Simulation summary

Formula, Symmetry, System, Method, Remark, Result
SiCl3OC(CH3)(CHC(CH3)(O)) adsorbed on the silicon-terminated (011) surface of IrSi (indexed with b < a < c), -, -, optB88-vdW//rev-vdW-DF2, "the same calculation in rev-vdW-DF2 missed its lab check; a lower, chelated state may have been missed", "adsorption energy E_ads (negative = bound) -2.33 eV; formation energy with respect to gaseous CH4, H2O, SiH4, HCl and H2 -0.05 eV"
germanium diffusion along the Σ5 (310)[001] symmetric tilt grain boundary in fcc copper, -, -, RPBE, the same calculation in r2SCAN missed its lab check, "vacancy-mediated migration barrier of substitutional Ge on Cu sites along [001], as an Ge–vacancy pair 0.58 eV; vacancy-mediated migration barrier of substitutional Ge on Cu sites along [1-30], as an Ge–vacancy pair 0.72 eV; germanium interstitial or interstitialcy migration barrier in the [001] direction 0.41 eV; germanium interstitial or interstitialcy migration barrier in the [1-30] direction 0.75 eV"
gaseous MoMeF4, -, name: tetrafluoro(methyl)molybdenum, ωB97M-V without VV10//ωB97X-D3(BJ), not checked against measurements, isotropic static electronic polarizability 8.38 Å^3
diamond cubic silicon, Fd-3m, "Au_{i} diffusion, path: the lowest for long-range travel, charge +1", DFT-PBEsol, the same calculation in r2SCAN missed its lab check, "lowest eigenvalue of the saddle-point elastic dipole tensor relative to the orientation-averaged ground state (positive for lattice expansion) -3.0 eV; middle principal value of the elastic dipole difference between the transition state and the orientational average of the ground state, positive for expansion -1.5 eV; largest eigenvalue of ΔPij = Pij(saddle) − ⟨Pij(ground state)⟩ averaged over orientations (positive for lattice expansion) -1.5 eV"
perovskite SrTiO3 with 1 Ba for Sr in 4 formula units, -, "(111) film at 0% biaxial strain, space group Pm, pseudocubic axes a ≤ b ≤ c, single domain at 0 K and fixed strain", r²SCAN+rVV10 with PBEsol's Born charges and ε∞, "this method missed its lab check; for one orientation of the dopants; the cell is polar, so this may be a frozen ferroelectric's response; omits the quantum motion that keeps real SrTiO3 non-polar", Tr(ε_static)/3 200; static k value in the film thickness direction 235; total (electronic + ionic) dielectric constant along a 266; static permittivity in the b direction 166; static dielectric constant along c 166
zinc blende gallium arsenide, F-43m, substitutional Mo on the Ga site, DD-RSH-CAM, -, "ZPL (h⁺ capture at q = 0) 0.88 eV; E_rel (h⁺ capture at q = 0) 0.27 eV; ⟨ħω⟩ (h⁺ capture, initial q = 0) 22 meV; lower bound on the Huang–Rhys factor S for hole capture in charge state 0 12.5; ΔEb (classical, nonradiative hole capture, q = 0) 0.34 eV; luminescence band maximum for radiative capture of a hole by the defect with charge 0 0.61 eV"
bare W(110), -, "pentakis(dimethylamido)tantalum adsorbed on a full inhibitor layer of acetylacetone (enol) (bound by Hacac → C5H7O2* + ½ H2; 2.7 per nm²), less one molecule per cell,, 1.48 nm² cell", rev-vdW-DF2//r²SCAN+rVV10, not checked against measurements, "energy of molecular adsorption, with negative values meaning bound -0.90 eV"
subsurface interstitial H under the Ru(0001) surface, -, "the most weakly bound atom of an adsorbed layer of 15.7 H atoms/nm² (9 per cell), with the others left on the surface, most stable site up to 2.15 Å deep", rev-vdW-DF2, -, max. host atom displacement (combined effect of all H in the cell) 0.09 Å; energy needed to deform the host lattice to accommodate all H atoms in the cell 0.27 eV
amorphous InGaZnO4 of low density (5.24 g/cm³), -, "O atom (bonded to 2 Ga and 1 Zn; 3.86 Å from the defect) at an O vacancy (charge +2; the missing O was bonded to 1 In, 1 Ga and 1 Zn; nearest metals In at 2.6 Å, Zn at 2.9 Å and Zn at 3.4 Å)", LAK on r²SCAN geometries, such values missed their lab check; a learned potential made the glass; includes a lasting rearrangement of the glass, NQCC C_Q for ¹⁷O 4.76 MHz
reaction Si3H8* → SiH3SiHSiH3* + H* on Si-terminated CoSi2(111) precovered with 6.3 CH2CHCH2 per nm², -, periodic surface cell of 1.12 square nanometres, harmonic transition-state theory on rev-vdW-DF2, "this method missed its lab check on clean surfaces' barriers; the surface itself rearranges; the search may have missed a lower arrangement of the layer; the barrier may be too low, as DFT didn't follow the whole path", decadic logarithm of the forward rate coefficient in s⁻¹ at 200 °C -11.0; decadic logarithm of the forward rate coefficient in s⁻¹ at 300 °C -7.2; decadic logarithm of the forward rate coefficient in s⁻¹ at 400 °C -4.5; log10 of the unblocked reaction probability per gas-surface encounter at 300 °C (no blocking by the layer) -19.7
unsupported 5-cation-layer (111) slab cleaved from ferroelectric o-Hf0.5Zr0.5O2 (Pca21), -, "polar axis c, Hf and Zr in alternate planes, with 1 × (3 O replaced by 2 N) on each face per 45 Å² cell", one-shot HSE06 on r²SCAN+rVV10 orbitals and geometries, this method missed its lab check; the k-mesh can miss a band edge, ionisation energy from the bulk band edge (polarisation's positive face) 6.66 eV; bulk-referenced ionization potential of the negatively polarized surface 7.95 eV
reaction AlH2(acac)* → AlH(acac)* + H* on Al/Ir-terminated IrAl(110), -, acac: acetylacetonate, harmonic transition-state theory on RPBE//rev-vdW-DF2, -, "log10 γ at 300 °C, γ = reaction probability per gas-surface collision 0.0"
amorphous HfO2 with 6.7 OH per nm², -, "reaction O-H* + Hf(NMe2)4 → O-Hf(NMe2)3* + HNMe2 (Hf(NMe2)4 = tetrakis(dimethylamido)hafnium) at a full inhibitor layer of ethanethiol (bound by EtSH + OH* → C2H5S* + H2O; 3.3 per nm²), 1.19 nm² cell, gas at 10 Pa", transition-state theory on optB88-vdW//r²SCAN+rVV10, "not checked against measurements; from a constrained structure, not a true saddle; one patch of a glass that a learned potential made; with estimated vibrations", "log₁₀ of the net reaction rate per surface site (s⁻¹) at 150 °C, side reactions ignored -7.4; log₁₀ of the net reaction rate per surface site (s⁻¹) at 250 °C, side reactions ignored -7.0; log₁₀ of the net reaction rate per surface site (s⁻¹) at 350 °C, side reactions ignored -6.7"
gaseous WCp(CO)(NO), -, name: carbonyl(cyclopentadienyl)(nitrosyl)tungsten, ωB97M-V//ωB97X-D3(BJ), a ground state's spin is unsure, W 5d contribution to the hole orbital after ionisation without geometry relaxation 67 %; C 2p contribution to the hole orbital after ionisation without geometry relaxation 18 %; O 2p contribution to the hole orbital after ionisation without geometry relaxation 10 %; RMS radius of the orbital vacated by vertical ionization 1.8 Å
normal O site near the interface of an amorphous Al2O3 film on amorphous InGaZn4O7, -, "1.9 Å into the amorphous Al2O3 from interface 1, total charge +1, reaction: O-H → H on another O, sought towards the channel's middle", DFT-HSE06, one path at one site in one model; the products have a lower arrangement; not checked against measurements, reverse reaction barrier 0.68 eV; energy of reaction (final minus initial state) 0.92 eV
a parallel bilayer of H-MoTe2 in AbA BcB stacking, -, "sites lettered from the bottom, anions in capitals", rev-vdW-DF2 with spin-orbit coupling, not checked against measurements, EVB(K) − E_(VB−1)(K) 71 meV; average electrostatic potential at the top-layer atoms relative to the bottom-layer atoms -55.5 mV
a-In–Ga–Zn–O with cation ratio In:Ga:Zn = 5:1:3, -, "In atom (with a share of the trapped electrons; neighbours O at 2.26, 2.32, 2.47 and 2.51 Å; nearest metal Ga at 3.12 Å; 3.08 Å from the defect) at interstitial H (charge -1; as a hydroxyl; nearest metals Zn at 2.4 Å, In at 2.5 Å, In at 2.6 Å, In at 2.9 Å and In at 3.1 Å)", DFT-r2SCAN, "not checked against measurements; a learned potential made the glass; it may ionize in a larger cell; metals trap two of the electrons, and in HSE06 such forms are almost never as stable as charge +1; includes a lasting rearrangement of the glass; without the cell's charged background, about 0.2 eV higher per unit of positive charge; with the core hole its sign may differ", "initial-state ΔBE(In 1s) vs. the In mean in the defect-free film 0.49 eV; initial-state contribution to the In 1s binding energy shift, referenced to the same atom with no defect present -0.01 eV"
"SiO2(0001) (α-quartz, 9.7 geminal silanols/nm²)", -, "Al atom (bonded to 2 C and Cl, and to O of the surface) of intact adsorbed AlMe2Cl, 0.70 nm⁻² coverage", r²SCAN on r²SCAN+rVV10 geometries, -, "Al Bader charge (ground state) 2.33 e; Al Bader charge (core-hole state, incl. hole charge) 2.46 e; ΔN_Bader of the adsorbate (core-hole state minus ground state, overestimates charge transfer) 0.13"
bare Mo(110) slab, -, "(dimethylamino)trimethylsilane adsorbed, 1.12 nm² periodic slab model", r²SCAN+rVV10, -, "d(N_ads–Mo_surf), shortest 2.45 Å; relative lengthening of the molecule's most elongated Si-N bond upon adsorption 5 %; net Bader charge of the adsorbed molecule -0.12 e"
"ZrO2:Ca (Pca2₁, 3.12% cation-site substitution, 1.56% of O sites vacant for charge balance)", -, "(111) film, +1% biaxial strain, one Zr31CaO63 SQS", DFT-PBEsol, not checked against measurements, a lattice parameter 5.281 Å; b 5.076 Å; c-axis lattice parameter 5.104 Å
monoclinic zirconia, P2_1/c, "complex of substitutional Ca on the Zr site and H in an interstitial position, charge -1, C1 symmetry, local vibrational mode: the 2nd highest of 2, a bend or wag of H across its bond to O", PBEsol at r²SCAN's lattice, -, harmonic wavenumber 1220 cm⁻¹
one Sb atom on free-standing monolayer 1H-MoS2 with a vacancy of one Mo and three of its S neighbours (cut from the upper face), -, where it lands from above, r²SCAN+rVV10, this method missed its lab check, height relative to the layer mid-plane (negative below) 1.77 Å
isolated Ne⁰–Al⁰ atom pair, -, "pair potential normalized to the Coulomb repulsion of the bare nuclei, lowest electronic state obtained", scalar-relativistic r²SCAN, not checked against measurements, screening function φ(0.4 Å) 0.135; screening function φ(0.45 Å) 0.112; screening function φ(0.5 Å) 0.0947; screening function φ(0.6 Å) 0.0724; screening function φ(0.7 Å) 0.0557; screening function φ(0.8 Å) 0.0377
oxidative addition reaction RhCl(CO)2 + H2O → RhH(OH)Cl(CO)2 in the gas phase, -, -, r²SCAN-D4//ωB97X-D3(BJ), the same calculation in ωB97M-V missed its lab check on activation energies, enthalpy of the singlet transition state relative to the separated reactants at 298 K 41.4 kJ/mol
a-In–Ga–Zn–O with cation ratio In:Ga:Zn = 1:2:1, -, "O atom (bonded to 2 Ga and 1 Zn at 1.82 to 1.99 Å), pristine structure from quench run 4", r²SCAN with semicore states, such values missed their lab check; a learned potential made the glass, NQCC C_Q for ¹⁷O 4.69 MHz
reaction Ag(O2CH)(g) + e⁻ → Ag⁺(g) + O2CH(g) + 2e⁻, -, -, ωB97M-V//ωB97X-D3(BJ), not checked against measurements, 0 K thermochemical limit for the reaction 10.55 eV
gaseous As(tBu)Cl2⁻, -, "doublet, anion of: (tert-butyl)dichloroarsine", ωB97X-D3(BJ), -, Hirshfeld charge on As 0.11 e; Hirshfeld charge of the tBu ligand -0.28 e; Hirshfeld charge per Cl atom -0.41 e; Hirshfeld spin density on As 0.74; Hirshfeld spin population on the tert-butyl ligand 0.08; unpaired spin population on each chlorine from Hirshfeld analysis 0.09
interstitial B at the Σ11 (113)[1-10] symmetric tilt grain boundary in L12 Al3Sc, -, number of solute atoms per unit GB area = 0.9 nm⁻², LAK + Landauer transport, the same calculation in r2SCAN missed its lab check on pure metals' clean boundaries; may not be converged, ΔγGB (specific resistance change from the clean GB) -0.23 fΩ m²; specific resistance (resistance × area) 1.54 fΩ m²; mean electron reflection probability 46.8 %; ballistic Landauer conductance per unit area 0.3039 ×10¹⁵ S/m²
Ru2Si, Pnma, "jump of one matrix ruthenium atom into an adjacent vacant ruthenium site, 2.76 Å hop, Δr = (-0.18, -0.5, -0.22) in fractional coordinates, Ru 4c site (NN Si, 2.45 Å) → Ru 4c site (NN Si, 2.44 Å)", LAK + a wind-force scattering model, the same calculation in r2SCAN missed its lab check; its sign is often wrong in transition metals, "electromigration wind-force coefficient K, Z*_wind × ρ, with j parallel to the jump vector (negative = force in the direction of electron flow) 34 μΩ cm"
Rh(211): B2* → 2 B*, -, -, optB88-vdW//rev-vdW-DF2, not checked against measurements, reaction energy at infinite separation of the adsorbed species -1.08 eV
amorphous In-Ga-Zn oxide (In:Ga:Zn = 3:1:2), -, "O atom (bonded to 1 In, 1 Ga and 1 Zn; 2.75 Å from the defect) at an O vacancy holding one H (charge +1; as H on metal; the missing O was bonded to 2 In and 1 Ga; nearest metals Ga at 1.8 Å, In at 2.2 Å, In at 2.4 Å, Ga at 3.4 Å and Zn at 3.5 Å)", DFT-r2SCAN, such values missed their lab check; a learned potential made the glass, NQCC C_Q for ¹⁷O 5.15 MHz; EFG tensor asymmetry 0.17
alpha-Al2O3, R-3c, interstitial Si, r²SCAN with HSE06 band edges, a lower state may be missing; a charge may not be stable, lowest stable charge state -4 e